DFT results

| formula | space group | case | theory | remark | result |
|---|---|---|---|---|---|
| In5N2AsSb2(010) surface | Cm, monoclinic | d_slab = 4.0 Å | r²SCAN | - | electron affinity 3.57 eV |
| Zr4PdPt3In8 | I4/mmm, tetragonal | - | r²SCAN | - | electronic DOS in a window of about ±0.4 eV centered on the Fermi energy 0.419 states/eV per atom; ΔE_mix vs. P4/mmm ZrPdIn2 and P4/mmm ZrPtIn2 -3.092 meV per atom |
| TiTaMoIr(110) surface | F-43m, cubic | d_slab = 8.9 Å | r²SCAN+SOC | - | surface energy γ 2.92 J/m2 |
| Hf2ZrC3 | P-3m1, trigonal | - | HISS | - | electronic DOS in a window of about ±0.4 eV centered on the Fermi energy 0.094 states/eV per atom |
| IrNi4Zn5 | P4/mmm, tetragonal | - | GGA-PBEsol | - | enthalpy of formation -0.24 eV/atom |
| Ba2SrMnSO5 | I4mm, tetragonal | - | GGA-PBEsol | - | highest spin magnetic moment among all atomic sites 1.442 μ_B |
| ZrTiTa12W2 | Fm-3, cubic | - | SCAN+rVV10 | - | mean atomic volume 17.7 A^3/atom |
| 1T-TaS2 | P-3m1 | - | rVV10 | - | electronic DOS in a window of about ±0.4 eV centered on the Fermi energy 0.492 states/eV per atom |
| Ba3Mn2WO9 | P-3m1, trigonal | neutral interstitial Li, periodic cell with 30 atoms | WC | doubtful: the moment doesn't fit the electron count, so bands are partly filled on this k-mesh | total spin moment per cell 16.52 μ_B; highest spin magnetic moment among all atomic sites 3.737 μ_B |
| Sc4PdNi3 | R-3m, rhombohedral | Au substituting for Pd, substitution level 1/4 | optB88-vdW | - | electronic DOS in a window of about ±0.4 eV centered on the Fermi energy 0.723 states/eV per atom |
| CoAl5 | I4/mcm, tetragonal | neutral vacancy on the Al sublattice (2-fold site), 24-atom simulation cell, Co-rich chemical potentials | PET-OMat-S (machine-learned potential) | - | defect formation energy 1.36 eV |
| W2S3Te | - | Bi substituting for W (next to 5 S and 1 Te) in a sheet, 1 in 12 | GGA-PBEsol | doubtful | workfunction 5.41 eV |
| Ga2AlInSe6 | Cm, monoclinic | - | rev-vdW-DF2 | - | conduction-band effective mass 0.12 m_e |
| HgTeCl | P-1, triclinic | two-dimensional (2D) nanosheet, number of layers: 4 | r²SCAN+D3(BJ) | - | calculated direct gap Eg,dir 1.083 eV |
| Na2GaI3 | Immm | S substituting for I (site 2 of 2), 1 in 27 | HSE | - | calculated largest eigenvalue gap in the neighborhood of the Fermi level 2.423 eV; total spin moment per cell 1 μ_B; highest spin magnetic moment among all atomic sites 0.154 μ_B |
| W5Mo4 | - | (100) thin film, approx. thickness 9 Å, Ru instead of the outermost W | HSEsol+SOC | - | calculated band gap Eg 0.00 eV |